Simulation summary

MoOCl3/(CH3)3CNH2 thermal ALD process for Mo on Mo(110), doses: 10 Pa for 2 s then 100 Pa for 10 s, with 5 s purges by a mean-field microkinetic model on optB88-vdW//rev-vdW-DF2 (worse than guessing on published processes) (remark: this model missed its lab check; saturation is unsure, as dense layers rebuild the surface; no growth of Mo; that may be false, as this functional puts deposition too far uphill) => net Mo growth per cycle (200 °C) 0.0058 atoms/nm², net Mo growth per cycle (300 °C) 0.069 atoms/nm², net Mo growth per cycle (400 °C) 0.076 atoms/nm²
thermal atomic layer deposition of MoSi2 from MoI4, followed by SiH4 and then H2, on the Si-terminated (112) surface of tetragonal MoSi2, doses: 10 Pa for 2 s then 100 Pa for 10 s then 100 Pa for 10 s, with 5 s purges by a mean-field microkinetic model on RPBE//rev-vdW-DF2 (worse than guessing on published processes) (remark: this model missed its lab check; growth from the precursor alone may be false; saturation is unsure, as dense layers rebuild the surface; no growth of MoSi2; that may be false, as this functional puts deposition too far uphill; not yet steady) => net Mo growth per cycle (200 °C) 0.00 atoms/nm², net Si growth per cycle (200 °C) 0.00 atoms/nm²